compound	system	functional	remark	result
the reaction CH3CH2CH2* → CH3CHCH2* + H* on Sc/Si-terminated ScSi(010) (axes c < a < b)	-	r2SCAN+rVV10//rev-vdW-DF2	the same calculation in rev-vdW-DF2 missed its lab check	activation barrier from the adsorbed reactant 0.87 eV
reaction SiH2I2* → SiH2I* + I* on Si-terminated PtSi(011) (axes b < a < c) precovered with 3.8 CH3 per nm²	periodic surface cell of 1.58 square nanometres	RPBE//rev-vdW-DF2	the reactant is unbound in this method, so this means little	activation barrier from the adsorbed reactant 0.35 eV
reaction Ti(C6H6)2* → Ti(cyclo[CCHCHCHCHCH])(C6H6)* + H* on Si/Ti-terminated Ti5Si3(0001)	-	rev-vdW-DF2	this method missed its lab check; the program warned about an electronic state	activation barrier from the adsorbed reactant 0.14 eV; energy of the transition state relative to the gas-phase reactant -2.43 eV
reaction Ni(Me-amd)2* → Ni(CH3NC(CH3)NCH2)(Me-amd)* + H* on Ni/Si-terminated NiSi(111) precovered with 2.6 H per nm²	1.54 nm² cell, Me-amd: N,N'-dimethylacetamidinate	RPBE//rev-vdW-DF2	-	activation barrier from the adsorbed reactant 1.12 eV; energy of the transition state relative to the gas-phase reactant -0.79 eV; energy of the transition state less that on the clean surface, both relative to the gas 0.17 eV
the reaction TiCpCl3* → Ti(cyclo[CCHCHCHCH])Cl3* + H* on Al-terminated γ-TiAl(110) precovered with 7.3 Cl per nm²	1.37 nm² cell	optB88-vdW//rev-vdW-DF2	the same calculation in rev-vdW-DF2 missed its lab check on clean surfaces' barriers; the surface itself rearranges; the layer rearranges into a lower form than its reference; counts from the reactant's rearranged layer; the top may be too high, as its layer is in a higher form than the reactant's; the search may have missed a lower arrangement of the layer; may include a further rebuilding of the surface; the layer is metastable	activation barrier from the adsorbed reactant 1.41 eV
elementary step CH3CH2I* → CH3CHI* + H* on the Ru(0001) surface precovered by 3.1 Me-amd nm⁻²	1.59 nm² cell, Me-amd: N,N'-dimethylacetamidinate	rev-vdW-DF2	this method missed its lab check on clean surfaces' barriers; the barrier may be too high, as the path starts above the reactants' lowest state; further bonds break past the saddle	activation barrier from the adsorbed reactant 1.76 eV; reverse activation barrier from the separately adsorbed products 0.35 eV; energy of the transition state relative to the gas-phase reactant 1.16 eV
Ir(acac)(CO)2* → Ir(CO)2* + acac* on Ir(211)/CH3 (6.6 CH3 per nm²)	1.82 nm² cell, acac: acetylacetonate	optB88-vdW//rev-vdW-DF2	the same calculation in rev-vdW-DF2 missed its lab check on clean surfaces' barriers	activation barrier from the adsorbed reactant 0.16 eV; energy of the transition state relative to the gas-phase reactant -1.30 eV; energy of the transition state less that on the clean surface, both relative to the gas 2.90 eV
dissociation of adsorbed SiH2I2 into adsorbed SiHI2 and H on Co/Si-terminated CoSi(100) at a preadsorbed Si coverage of 13.7 nm⁻²	periodic surface cell of 1.17 square nanometres	optB88-vdW//rev-vdW-DF2	the same calculation in rev-vdW-DF2 missed its lab check on clean surfaces' barriers	activation barrier from the adsorbed reactant 0.39 eV; reverse activation barrier from the separately adsorbed products 1.47 eV; energy of the transition state relative to the gas-phase reactant -0.32 eV
CH2CCH(ads) → CHCCH(ads) + H(ads) on the Rh(100) surface	-	r2SCAN+rVV10//rev-vdW-DF2	the same calculation in rev-vdW-DF2 missed its lab check	activation barrier from the adsorbed reactant 0.79 eV
surface step Al(CH3)3Br* → Al(CH3)2Br* + CH3* on Al-terminated ZrAl3(110) with the D0₂₃ structure	-	optB88-vdW//rev-vdW-DF2	the same calculation in rev-vdW-DF2 missed its lab check; further bonds break past the saddle	activation barrier from the adsorbed reactant 0.34 eV
CoH(PF3)2(ads) → CoH(PF3)(ads) + PF3(ads) on mixed-terminated (Co/Si) CoSi2(110)	-	optB88-vdW//rev-vdW-DF2	the same calculation in rev-vdW-DF2 missed its lab check	activation barrier from the adsorbed reactant 0.74 eV
reaction RuCl2(CO)3* → RuCl(CO)3* + Cl* on Ru/Si-terminated CsCl-type RuSi(110) with 6.2 CH3 per nm² preadsorbed	periodic surface cell of 0.97 square nanometres	rev-vdW-DF2	this method missed its lab check on clean surfaces' barriers; the surface itself rearranges; the layer rearranges into a higher form than its reference, and a lower one may exist; an adsorbed state may be short-lived; the barrier may be too high, as the path starts above the reactants' lowest state; the saddle has no imaginary mode on a rigid slab	activation barrier from the adsorbed reactant 0.76 eV
the reaction SiClI* → SiI* + Cl* on Si-terminated HfSi(210) (axes b < c < a)	-	RPBE//rev-vdW-DF2	-	activation barrier from the adsorbed reactant 0.12 eV
CH3CH2OH(ads) → CH2CH2OH(ads) + H(ads) on the Pt(111) surface	-	optB88-vdW//rev-vdW-DF2	the same calculation in rev-vdW-DF2 missed its lab check	activation barrier from the adsorbed reactant 0.89 eV; energy of the transition state relative to the gas-phase reactant 0.15 eV
the reaction Co(CO)(NO)* → Co(NO)* + CO* on Al/Co-terminated CoAl(110) precovered with 11.0 O per nm²	0.91 nm² cell	optB88-vdW//rev-vdW-DF2	the same calculation in rev-vdW-DF2 missed its lab check on clean surfaces' barriers; the surface itself rearranges; the program warned about an electronic state	activation barrier from the adsorbed reactant 0.52 eV
the reaction CH3CH2I* → C2H5* + I* on Mo(110) precovered with 10.7 O per nm²	1.12 nm² cell	optB88-vdW//rev-vdW-DF2	the same calculation in rev-vdW-DF2 missed its lab check on clean surfaces' barriers; the layer has a lower arrangement that the search missed; the barrier may be too high, as the path starts above the reactants' lowest state; the layer rearranges into a higher form than its reference, and a lower one may exist	activation barrier from the adsorbed reactant 0.92 eV; reverse activation barrier from the separately adsorbed products 2.17 eV; energy of the transition state less that on the clean surface, both relative to the gas 0.80 eV
surface reaction Si2H6(ads) → 2 SiH3(ads) on Si-terminated TaSi2(10-12) with 7.9 CH3O per nm² coadsorbed	periodic surface cell of 1.53 square nanometres	r2SCAN+rVV10//rev-vdW-DF2	the same calculation in rev-vdW-DF2 missed its lab check on clean surfaces' barriers; the surface itself rearranges; the layer rearranges into a lower form than its reference; an adsorbed state may be short-lived; it may split as it lands; the layer has a lower arrangement that the search missed; counts from the reactant's rearranged layer; the top may be too high, as its layer is in a higher form than the reactant's; the search may have missed a lower arrangement of the layer; may include a further rebuilding of the surface	activation barrier from the adsorbed reactant 1.61 eV
the reaction Si2H6* → SiH3SiH2* + H* on Si-terminated NbSi2(10-12) precovered with 16.3 F per nm²	1.53 nm² cell	optB88-vdW//rev-vdW-DF2	the same calculation in rev-vdW-DF2 missed its lab check on clean surfaces' barriers; the surface itself rearranges; it may split as it lands; the layer has a lower arrangement that the search missed; the layer rearranges into a higher form than its reference, and a lower one may exist; may include a further rebuilding of the surface	activation barrier from the adsorbed reactant 1.72 eV
Si3H8* → SiH3SiHSiH3* + H* on the Si-terminated Mo3Si(110) surface with 3.0 CO/nm² preadsorbed	periodic surface cell of 1.35 square nanometres	optB88-vdW//rev-vdW-DF2	the same calculation in rev-vdW-DF2 missed its lab check on clean surfaces' barriers; it may split as it lands	activation barrier from the adsorbed reactant 0.54 eV
the reaction HfCp2(NH)Cl* → Hf(HCl)Cp2N* on Hf/N-terminated HfN(100)	-	rev-vdW-DF2	this method missed its lab check; the barrier may be far too high, as the path may not begin at the reactant's lowest pose; the path's real top is probably higher; probably too high; only an estimate, as no saddle converged; a reactant or product has no intact minimum	activation barrier from the adsorbed reactant 3.74 eV
cleavage of NiCl2* into NiCl* + Cl* on a δ-Ni2Si(100) slab (cell axes b < a < c) terminated by Ni and pre-covered by 11.5 H per nm²	periodic surface cell of 1.05 square nanometres	RPBE//rev-vdW-DF2	-	activation barrier from the adsorbed reactant 0.32 eV; energy of the transition state relative to the gas-phase reactant -1.12 eV; energy of the transition state less that on the clean surface, both relative to the gas 1.40 eV
CH3CH(ads) → CH2CH(ads) + H(ads) on C54-TiSi2(131) (Si/Ti termination, a < b < c)	-	RPBE//rev-vdW-DF2	-	activation barrier from the adsorbed reactant 0.73 eV
dissociation of adsorbed CH3N(CH)CH2 into adsorbed CH3N(CH)CH and H on the Al/Ru-terminated RuAl(110) surface	-	rev-vdW-DF2	this method missed its lab check	activation barrier from the adsorbed reactant 0.29 eV
WSi2(112) surface reaction WOCl4* → WOCl3* + Cl* (tetragonal structure, Si-terminated slab, 14.5 at./nm² of preadsorbed Si)	periodic surface cell of 1.24 square nanometres	RPBE//rev-vdW-DF2	the surface itself rearranges; the layer rearranges into a lower form than its reference; the search may have missed a lower arrangement of the layer; the barrier may be too low, as DFT didn't follow the whole path	activation barrier from the adsorbed reactant 0.06 eV; reverse activation barrier from the separately adsorbed products 1.53 eV
the reaction (CH3)3CNH2* → (CH3)3CNH* + H* on Al-terminated Al3Ta(110) precovered with 17.2 Al per nm²	1.4 nm² cell	r2SCAN+rVV10//rev-vdW-DF2	the same calculation in rev-vdW-DF2 missed its lab check on clean surfaces' barriers	activation barrier from the adsorbed reactant 1.18 eV; reverse activation barrier from the separately adsorbed products 1.79 eV; energy of the transition state relative to the gas-phase reactant 0.16 eV; energy of the transition state less that on the clean surface, both relative to the gas 0.13 eV
AlI4(ads) → AlI3(ads) + I(ads) on Al/Cu-terminated η2-CuAl(001) in the b < c < a axis setting	-	optB88-vdW//rev-vdW-DF2	the same calculation in rev-vdW-DF2 missed its lab check	activation barrier from the adsorbed reactant 0.03 eV
elementary step Cu(CH3C(CH2)CH3)* → Cu* + CH3C(CH2)CH3* on θ-CuAl2(101) with Al/Cu termination	-	RPBE//rev-vdW-DF2	-	activation barrier from the adsorbed reactant 0.68 eV
the reaction Si(CH3)3(OH)* → Si(CH3)3* + OH* on W(110)	-	r2SCAN+rVV10//rev-vdW-DF2	the same calculation in rev-vdW-DF2 missed its lab check	activation barrier from the adsorbed reactant 0.57 eV; energy of the transition state relative to the gas-phase reactant -0.67 eV
the reaction SiHCl3* → SiCl3* + H* on Si-terminated tetragonal MoSi2(112) precovered with 8.1 CO per nm²	1.24 nm² cell	optB88-vdW//rev-vdW-DF2	the same calculation in rev-vdW-DF2 missed its lab check on clean surfaces' barriers; the surface itself rearranges; the layer rearranges into a lower form than its reference; an adsorbed state may be short-lived; the layer has a lower arrangement that the search missed; counts from the reactant's rearranged layer; the top may be too high, as its layer is in a higher form than the reactant's; may include a further rebuilding of the surface; only an estimate, as no saddle converged	activation barrier from the adsorbed reactant 0.72 eV
reaction Ta((CH3)3CN)(N(CH3)2)(NH2)* → Ta((CH3)3CN)(HN(CH3)2)(NH)* on N-terminated ε-TaN(10-11)	-	optB88-vdW//rev-vdW-DF2	the same calculation in rev-vdW-DF2 missed its lab check	activation barrier from the adsorbed reactant 1.55 eV
reaction Ti(CH3)Cp2* → Ti(CH3)(Cp)* + (Cp)* on N/Ti-terminated TiN(100)	-	r2SCAN+rVV10//rev-vdW-DF2	the same calculation in rev-vdW-DF2 missed its lab check	activation barrier from the adsorbed reactant 0.06 eV